DFT results

cubic yttrium oxide in Ia-3, Zn(Y), charge 0, spin 1/2, on the Y site with 6 O at a mean 2.28 Å, about C1 symmetry, nucleus: O with 3 Y at 2.26 to 2.37 Å, with the most spin / PBEsol on HSE06 geometries (remark: a lower, rearranged state exists) / isotropic ¹⁷O hyperfine coupling a -21.3 MHz / axial ¹⁷O hyperfine coupling b (A∥ = a + 2b) -85.0 MHz / quadrupole coupling eQVzz/h of ¹⁷O -9.87 MHz / net spin on the atom (in its Voronoi cell) 0.584 electrons
reaction Ir(cyclo[CCH2CH2CHCHCH2CH2CH])(Cp)* → Ir(Cp)* + cyclo[CCH2CH2CHCHCH2CH2CH]* on Ir(111) / harmonic transition-state theory on r2SCAN+rVV10//rev-vdW-DF2 (remark: the same calculation in rev-vdW-DF2 missed its lab check on barriers; an adsorbate's ring lies on the surface, and has nearly left its metal; no saddle was found on the path) / log10 of the forward rate constant in s⁻¹ (200 °C) -1.0 / log10 of the forward rate constant in s⁻¹ (300 °C) 1.8 / log10 of the forward rate constant in s⁻¹ (400 °C) 3.7
oxidative attack of Br2 on the Al–N bond of the Al(OH)2(H2O)–NH2 cluster model of AlN in water, 3 more waters included explicitly, 1 mol dm⁻³ etchant, oxidation proceeds stepwise / ωB97M-V/C-PCM//B3LYP-D4 (remark: this method missed its lab check; the metal has fewer neighbors than in many solids, so may react far more easily than its film; the metal may hold too few waters; ωB97M-V's barriers on metals are below measured ones) / Gibbs energy barrier at 25 °C (largest rise from the reactants or any minimum reached first) 91.3 kJ/mol / log10 of the Eyring rate per bond in s⁻¹ (25 °C, 1 mol/L of etchant) -3.2
initially bare Ru(0001), then modified (added O: 4.0 per nm²), recoil ejection of Ru from the surface, kick along the outward normal to the Ru atom, which has 9 Ru-Ru and 1 Ru-O bonds to the surface and lies 1.13 Å below the highest atom, 0.76 nm² cell at 0 K, one trajectory after a recoil of 9.804 eV / r2SCAN molecular dynamics / gain in potential energy (at 127.15 fs) 8.12 eV / gain in potential energy (at 163.15 fs) 8.49 eV